Calculated properties

## Sr7In3O2 (space group Cmmm), (100) surface
r2SCAN meta-GGA results
surface energy: 0.59 J/m²

## orthorhombic Lu2Hf4Ga3N3 (space group Cmcm, no. 63), (100) surface
r2SCAN meta-GGA results
surface energy: 1.85 J/m²

## tetragonal Cd3Zn13O2S14 (space group P-4m2, no. 115), (100) surface
r2SCAN meta-GGA results
remark: perhaps lowered by a distortion
surface energy: 0.58 J/m²

## orthorhombic Zr3P (space group Pnma, no. 62), (201) surface
r2SCAN meta-GGA results
surface energy: 1.85 J/m²

## trigonal CuBeAlSi2S7 (space group P31, no. 144), (11-20) surface
r2SCAN meta-GGA results
remark: may be polar
surface energy: 0.47 J/m²

## cementite-type Pd3P, (111) surface
r2SCAN meta-GGA results
surface energy: 1.24 J/m²

## orthorhombic PaNi2OsBe2 (space group Cmmm, no. 65), (131) surface, NM calculation
r2SCAN meta-GGA results
surface energy: 2.33 J/m²

## CsK2YNb2O8 (space group P-3m1), (01-12) surface
r2SCAN meta-GGA results
surface energy: 0.48 J/m²

## orthorhombic PbGeO4 (space group Pbcn, no. 60), (110) surface
r2SCAN meta-GGA results
surface energy: 1.21 J/m²

## trigonal MgZr3N (space group P3m1, no. 156), (10-11) surface
r2SCAN meta-GGA results
surface energy: 1.42 J/m²